Calculations on Te substituting for Sb (site 2 of 2) in La4PAsSb2 [P2/m] (1 in 8) with r²SCAN yield a DOS within ~0.4 eV of EF of 0.147 states/eV per atom. With r²SCAN, we obtain for Mn2Ti3O8 [C2/m] (remark: not the ground state) a density of 4.334 g/cm^3, an average nearest-neighbor distance ⟨dNN⟩ of 1.962 angstrom, a cell length a of 10.53 angstrom, a b of 5.971 angstrom, a c-axis lattice parameter of 4.989 angstrom and a β angle of the conventional unit cell of 111.2 degrees. With revTPSS, we obtain for Sb_Cd^{0} in CsKCd2Sb2 [P-3m1] (cell size N_atoms = 24) (remark: doubtful: the moment doesn't fit the electron count, so bands are partly filled on this k-mesh) a total spin moment ms of the cell of 0.667 Bohr magnetons and a largest local spin magnetic moment μ_spin of 0.119 Bohr magnetons. With r²SCAN, we obtain for the MgNbPt2(110) surface [P4/mmm] (d_slab = 10.1 Å) a vacuum work function of 4.42 eV. Calculations on a sheet of Sn3GeSSe7 [Cm] (2 layers) with HISS yield a calculated smallest direct gap of 1.425 eV and a hole effective mass (harmonic mean over directions) of 0.305 m₀. Calculations on Mg3Ag2Ga9 [C2/m] with MACE-MPA-0 (machine-learned potential) yield a volume of 18.8 A^3/atom. With LDA, we obtain for Bi3InSe6 [P21/m] (remark: doubtful: it includes the strain energy of another functional's geometry) a formation energy per atom of -0.28 eV atom⁻¹. With rev-vdW-DF2, we obtain for a neutral Te-on-Se antisite in CdSnSeTe [R3m] (28-atom cell) an average outward displacement of the defect's nearest neighbors of 0.117 angstrom and a displacement d_max of the most displaced host atom of 0.120 angstrom. With HSE06, we obtain for a neutral Cu-on-Ge antisite in Rh2CuGe [Fm-3m] (32-atom cell, from the pure elements) (remark: doubtful: it includes the strain energy of another functional's geometry) a formation energy of 2.27 eV. Calculations on Vac_Mg^{0} in rubidium magnesium chloride (RbMgCl3) [P6_3/mmc] (cell size N_atoms = 40) with DD-r2SCANH yield a total spin moment ms of the cell of 2 Bohr magnetons. With r²SCAN, we obtain for the (11-20) surface of NbAuAl [P-6m2] (13.1 Å film) a DOS within ~0.2 eV of EF of 0.548 states/eV per atom. Calculations on Pb_Bi in La4BiAsSe2 [P2/m] (16.7% Pb-doped) with r²SCAN yield a DOS within ~0.4 eV of EF of 0.418 states/eV per atom. With PBEsol, we obtain for the Ag3Sn(10-10) surface [P6_3/mmc] (d_slab = 10.3 Å) (remark: doubtful) a DOS within ~0.2 eV of EF of 0.382 states/eV per atom. Calculations on Mg3RuPd2Sn3 [P-62m] with r²SCAN yield a volume of 18.6 A^3/atom. With r²SCAN, we obtain for the BaPt4Al4(100) surface [I4/m] (d_slab = 8.7 Å) (remark: doubtful) a DOS within ~0.2 eV of EF of 0.493 states/eV per atom. Calculations on Gd_Al^{0} in gadolinium aluminate (GdAlO3) [R-3c] (cell size N_atoms = 40) with r²SCAN yield a total spin moment ms of the cell of 63 Bohr magnetons and a largest local spin magnetic moment μ_spin of 6.757 Bohr magnetons. With HSE06, we obtain for Zn_Si (6-fold site) in Zr2Ni12Si7 [P-3] (sublattice concentration 1/14) (remark: doubtful: the average over energy may be far from the value at the Fermi level itself, and can even change the other way) a DOS within ~0.4 eV of EF of 0.284 states/eV per atom. Calculations on As_Se (site 4 of 6) in Cd5HgSe6 [Cm] (sublattice concentration 1/18) with HSE06 (remark: doubtful) yield a calculated largest eigenvalue gap in the neighborhood of the Fermi level of 0.397 eV. With r²SCAN, we obtain for Ni_Pd (site 1 of 5) in CrPd14Ag [P4/mmm] (sublattice concentration 1/28) a DOS within ~0.4 eV of EF of 1.218 states/eV per atom, a spin polarization near EF of 19.72 % and a largest local spin magnetic moment μ_spin of 3.428 Bohr magnetons. Calculations on YHOSe [P2_1/m] with MACE-MPA-0 (machine-learned potential) yield a volume of 17.2 A^3/atom. Calculations on P_Ge in Si7C5Ge2 [Imm2] (sublattice concentration 1/4) with PBEsol yield a DOS within ~0.4 eV of EF of 0.123 states/eV per atom. Calculations on MgNi2O5 [C222_1] with PBEsol yield a largest local spin magnetic moment μ_spin of 0.712 Bohr magnetons. With MGGAC, we obtain for the NbRhAu(110) surface [I4mm] (d_slab = 9.5 Å) a DOS within ~0.2 eV of EF of 0.560 states/eV per atom. With HSE06, we obtain for Ga2S2Se [I4_1md] a calculated largest eigenvalue gap in the neighborhood of the Fermi level of 3.484 eV and a calculated HOMO-LUMO gap of 3.484 eV.